Computed values

Within r²SCAN+rVV10, PbEu3S4 (space group Cmmm) is found to have a volume of 25.5 Å^3/atom.
MnTi4N5 (space group I4/mmm) was studied in r²SCAN, where its ΔH_f equals -1.66 eV per atom.
HfZr2O5Te (space group P-3m1) was studied in r²SCAN+rVV10, where its ΔH_f equals -3.27 eV per atom.
Within r²SCAN+rVV10, HfBBi (space group P-3m1) is found to have a volume of 18.8 Å^3/atom.
Within r²SCAN, Ba5Rh5Ga (space group Amm2) is found to have a ΔH_f of -0.30 eV per atom.
ordered SnSe0.5S0.5 (space group P21/m) was studied in vdW-DF-cx, where its net magnetic moment μ equals 0.00 μB per atom.
Sr4Ti3O10 (space group I4/mmm) was studied in PBE, where its ΔH_f equals -3.10 eV per atom.
Within HSE06, AlRuO4 (space group I41md) is found to have a calculated VBM–CBM gap of 1.48 eV.